Computed values

formula  symmetry  method  remark  energy of mixing from AuAg2 and CuAg2 in the Immm structure [meV/atom]
Ag4 Au1 Cu1  C2/m  DFT-r2SCAN  doubtful: the cell and its end members may not have kept one structure  14.72